At the DFT-HSE06 level, the point defect As_S in NiRb2S2 [Immm] (doped with 25% arsenic) shows an a of 3.522 angstrom, a lattice constant b of 7.461 angstrom, a c-axis lattice parameter of 9.983 angstrom, an average distance from the dopant site to its 2 nearest neighbors of 2.295 angstrom and a per-atom volume change ΔV/V_0 of 4.592 %. According to PET-OMAD-S (machine-learned potential), AlIrTiMg [F-43m] has a volume per atom of 15.0 Å³ per atom. According to PET-OMAD-S (machine-learned potential), Pt2Ag6Ta [Immm] has a ΔH_f of 0.08 eV/atom. At the DFT-HSE06 level, V substituting for Ge in ZrGeO4 [I41/a] (1 in 8) (remark: doubtful) shows a computed widest band gap in the vicinity of the Fermi level of 2.940 eV. At the SOGGA level, the (101) surface plane of SnAu2 [I4/mmm] (t_film = 13.6 Å) shows a WF of 4.32 eV. At the DFT-r2SCAN level, a neutral Li vacancy (site 3 of 3) in Li3CuCl4 [R3m] (32-atom cell) shows a net spin magnetic moment per cell of 1 μ_B and a maximum atom-resolved spin moment of 0.209 μ_B. According to DFT-PBEsol, the point defect Pt_Fe (next to 4 Al and 4 Fe) in D03 triiron aluminide (doped with 4.17% platinum) has a mean density of states in a window of roughly ±0.4 eV centred on E_F of 0.928 states/eV per atom, a spin polarization around the Fermi energy of -22.10 %, a net spin magnetic moment per cell of 45.14 μ_B and a maximum atom-resolved spin moment of 2.387 μ_B. According to DFT-r2SCAN, In substituting for Ga (3-fold site) in Sr6Ga5N [R-3c] (1 in 10) has a substitution energy of -0.07 eV.